Calculated properties

Q: What does DFT-PBEsol give for monoclinic Ni₃Cu₃Sn₂ (space group Pm)?
A: The shortest distance from Ni to its first shell of neighbours is 2.534 Å and the longest distance from Ni to its first shell of neighbours is 2.827 Å.

Q: What does DFT-PBEsol give for monoclinic PtNiSi₂ (space group Pm)?
A: The shortest distance from Ni to its first shell of neighbours is 2.318 Å and the longest distance from Ni to its first shell of neighbours is 3.031 Å.

Task: estimate the DFT (LDA) result for monoclinic Cu₂NiSn (space group Pm).
Answer: shortest distance from Ni to its first shell of neighbours 2.522 Å and longest distance from Ni to its first shell of neighbours 2.802 Å

Q: What does DFT-PBE give for PtPdNi2Si4 (space group Pm)?
A: The shortest distance from Ni to its first shell of neighbours is 2.320 Å and the longest distance from Ni to its first shell of neighbours is 2.821 Å.

Task: estimate the DFT-PBEsol result for monoclinic Ni₂Pt₂GeSi₃ (space group Pm).
Answer: shortest distance from Ni to its first shell of neighbours 2.267 Å and longest distance from Ni to its first shell of neighbours 2.928 Å

Q: What does DFT-PBEsol give for monoclinic Ni₂PAs (space group C2/m)?
A: The shortest distance from Ni to its first shell of neighbours is 2.242 Å and the longest distance from Ni to its first shell of neighbours is 2.612 Å.

Q: What does DFT-r2SCAN give for NiWO4 (space group P2/c)?
A: The shortest distance from Ni to its first shell of neighbours is 2.033 Å and the longest distance from Ni to its first shell of neighbours is 2.064 Å.

Task: estimate the DFT-PBE result for monoclinic RuCo₂NiSi₈ (space group Cm).
Answer: shortest distance from Ni to its first shell of neighbours 2.347 Å and longest distance from Ni to its first shell of neighbours 2.394 Å

Task: estimate the DFT-PBEsol result for monoclinic RuCoNi (space group Cm).
Answer: shortest distance from Ni to its first shell of neighbours 2.483 Å and longest distance from Ni to its first shell of neighbours 2.572 Å

Task: estimate the DFT-PBEsol result for monoclinic Ni₃Cu₄ (space group C2/m).
Answer: shortest distance from Ni to its first shell of neighbours 2.440 Å and longest distance from Ni to its first shell of neighbours 2.509 Å